monoclinic W2TaGeSi5 (C2); r²SCAN (remark: with spin-orbit coupling); energy above competing phases 114 meV/atom
MgZnSi2P4 (P2221); r²SCAN+rVV10; volume 19.8 Å³/atom
cubic Cu7Ni (Fm-3m); r²SCAN; product of λ and the phonons' mean square energy in r2SCAN, with any correction for spin-orbit coupling 44 meV²; logarithmic mean energy of the phonons that couple in r2SCAN, with any correction for spin-orbit coupling 19.0 meV
monoclinic WAlO4 (C2/m); r²SCAN with independent particles and G0W0's gap, at long wavelengths; long-wave birefringence by independent particles 0.413; long-wave refractive index by independent particles 2.26